Task: estimate the r2SCAN-D4/SMD//B3LYP-D4 result for Al–As bond scission in AlCl2(H2O)-AsH2, a molecular model of AlAs, via acidic hydrolysis with H3O⁺ in water (3 further explicit waters, etchant at 1 mol/L, hydrolysis) (remark: this method missed its lab check; in ωB97M-V/SMD it lies below a neighboring minimum, so is no barrier from that side; includes the metal's uptake of water; the metal may hold too few waters).
Answer: Gibbs free energy change ΔG on going from the separated reactants to the second TS (Al–As scission) at 25 °C -60.2 kJ mol⁻¹

Q: What does DFT-HSE06 give for a V_O center in zircon-type ZrSiO4 (charge -1, spin 1/2, about Cs symmetry, nucleus: Si with 3 O at 1.68 to 1.69 Å, 3.25 Å from the atom with the most spin)?
A: The Voronoi atomic spin population ρ is 0.027 electrons, the net s-electron spin within the atom's projector augmented-wave sphere is -0.005 electrons and the d-projected spin magnetization within the atom's PAW sphere is 0.003 electrons.

Q: What does RPBE//r2SCAN+rVV10 give for the etch step *RuO + *Cl → RuOCl(g) (the Ru is an adatom, and takes Cl from the terrace) on Ru(0001) with its terrace covered by 4.0 Cl per nm² (1.01 nm² cell) (remark: not checked against measurements; a structure isn't fully relaxed; the open-shell product is less sure)?
A: The E_rxn to the isolated products is 3.78 eV and the desorption energy of the gaseous product from its lowest adsorbed form found is 4.06 eV.

Task: estimate the r2SCAN+rVV10//rev-vdW-DF2 result for the reaction RhCp(CO)2* → Rh(cyclo[CCHCHCHCH])(CO)2* + H* on Rh(211) (remark: the same calculation in rev-vdW-DF2 missed its lab check; a bond is so stretched that an adsorbate may be little more than its pieces; the barrier may be too low, as DFT didn't follow the whole path; it probably has a faster way to split; the slab's lower magnetic state isn't used).
Answer: activation energy from the adsorbed reactant 0.52 eV

Task: estimate the transition-state theory on HSE06-D3(BJ)//r2SCAN+rVV10 result for bis(ethylcyclopentadienyl)ruthenium adsorbed on a full inhibitor layer of (dimethylamino)trimethylsilane (bound by SiMe3(NMe2) + H* → SiC3H9* + C2H7N; 3.0 per nm²) on hydroxylated monoclinic ZrO2(-111) with 4.5 bridging OH nm⁻² (1.33 nm² cell, gas at 10 Pa) (remark: not checked against measurements; with estimated vibrations).
Answer: log10 θ_mol,eq (fractional, non-reactive) at 250 °C -8.9

Q: What does r2SCAN+rVV10//rev-vdW-DF2 give for CH2C(C)NH2 adsorbed on the Co(0001) surface (remark: the same calculation in rev-vdW-DF2 missed its lab check)?
A: The formation energy relative to CH4(g), NH3(g) and H2(g) is 3.78 eV.

Task: estimate the DFT-PBEsol result for a single Al adatom on the mixed Al/Sc-terminated (211) surface of L1_2-Al3Sc (ideal cut, lowest-energy termination) (remark: not checked against measurements).
Answer: 300 °C effective formation energy referred to the bulk crystal at stoichiometry 0.28 eV

Task: estimate the HSE06 + a hydrogenic model with r2SCAN's band mass result for an Ag_i center in ZnInGaO4 (space group R3m, rhombohedral) (remark: a lower state may be missing; less sure for a partly filled d or f shell; the host's gap may be too narrow; this method missed its lab check).
Answer: donor level (+/0) above E_v 3.01 eV and donor level (+/0) below E_c 0.03 eV

Q: What does rev-vdW-DF2 give for Si-terminated C54-TiSi2(111) with one outermost-layer Si atom replaced by Al (axes a < b < c) (remark: this method missed its lab check on pure metals; the clean surface is partly reconstructed)?
A: The substitutional formation energy E_form (Al supplied by solid aluminum, Si removed to solid silicon) is 0.23 eV and the segregation energy E_seg with respect to the same type of site at a depth of 4.4 Å (negative if this site is favoured) is -0.08 eV.

Q: What does rev-vdW-DF2 give for RuO(OH)/RuAl(100) (Al-terminated)?
A: The q_Bader(ads) is -2.31 e, the ΔWF on adsorption, 1.07 nm² per adsorbate is 0.48 eV and the wavenumber of the stiffest harmonic adsorbate mode is 3674 cm⁻¹.

Task: estimate the HSE06 on r2SCAN+rVV10 geometries result for a parallel bilayer of WS2 in AbA BcB stacking (under a vertical pressure of 4 GPa, sites lettered from the bottom, anions in capitals) (remark: not checked against measurements).
Answer: Γ-point valence band edge referenced to the upper vacuum level -5.529 eV, fraction of the VBM state localized on layer 1 from the bottom 46 %, fraction of the VBM state localized on layer 2 from the bottom 54 %, E_C(K) − E_vac,top -3.953 eV, layer 1 character of the conduction-band minimum (bottom layer = 1) 100 % and layer 2 character of the conduction-band minimum (bottom layer = 1) 0.00 %

Task: estimate the optB88-vdW//rev-vdW-DF2 result for dissociation of adsorbed CH4 into CH3* and H* on Al-terminated θ-CuAl2(001) (remark: not checked against measurements).
Answer: reaction energy at infinite separation of the adsorbed species 0.13 eV